DFT results

SrPbHfTiO<sub>6</sub> (I-4, No. 82) by DFT-PBE (remark: doubtful: the cell and its end members may not have kept one structure) => energy of mixing from Sr2HfTiO6 and Pb2HfTiO6 in the I4/m structure -0.965 meV/atom